Calculated properties

r2SCAN on r2SCAN+rVV10 geometries predicts that the adsorbed product of the step Hf(NMe2)4 → Hf(NMe2)3* + NMe2* on (2×2)-O/Ru(0001) (0.25 ML, hcp hollow) (0.99 nm⁻² coverage) (remark: the product may have lower forms) has a WF after adsorption of 3.71 eV.

r2SCAN on r2SCAN+rVV10 geometries predicts that intact adsorbed CoCp(CO)2 on Ir(111) with one fcc-bound O atom per four top-layer Ir atoms (2×2 periodicity) (0.98 nm⁻² coverage) (remark: partly dissociated, with a bond stretched by over 18%; at best metastable, as a reacted form is lower; a bond of the surface opens) has a WF after adsorption of 5.18 eV.

r2SCAN on r2SCAN+rVV10 geometries predicts that intact adsorbed trisilylamine on uncovered (110) face of molybdenum (0.89 nm⁻² coverage) (remark: partly dissociated, with a bond stretched by over 18%; at best metastable, as a reacted form is lower) has a WF after adsorption of 4.50 eV.